Within PBEsol, InPt4Y (F-43m) is found to have a direction-averaged Drude plasma frequency of 3.476 eV, a direction-averaged resistivity scaling figure of merit (ρ0λ) of 15.43 10⁻¹⁶ Ω m², a Poisson's ratio (Hill) of 0.339, a longitudinal wave velocity of the polycrystalline aggregate of 4.245 km/s, a vt (polycrystal) of 2.095 km/s and a Debye temperature from elastic constants of 267.9 K.

Pt2Ti (Cmcm) was studied in PBEsol (remark: doubtful), where its direction-averaged Drude plasma frequency equals 3.992 eV.

Within PBEsol, NbTaAsP (Imm2) (remark: doubtful) is found to have a direction-averaged Drude plasma frequency of 1.550 eV.

ScZrRuRh (P4mm) was studied in r2SCAN, where its direction-averaged Drude plasma frequency equals 3.581 eV, its intraband plasma frequency ωp (E ∥ ab) equals 3.845 eV, its direction-averaged resistivity scaling figure of merit (ρ0λ) equals 21.13 10⁻¹⁶ Ω m², its basal-plane resistivity scaling figure of merit (ρ0λ) equals 17.66 10⁻¹⁶ Ω m² and its (ρλ)_c equals 34.81 10⁻¹⁶ Ω m².